First-principles data

rock-salt LaN
functional: vdW-DF2
longitudinal sound speed: 5.58 km s⁻¹
transverse speed of sound: 3.17 km s⁻¹
Debye temperature θD: 387 K
lab value: Debye temperature 300 K (B1, calorimetric, computed per mole of metal atoms only, low-temperature specific heat)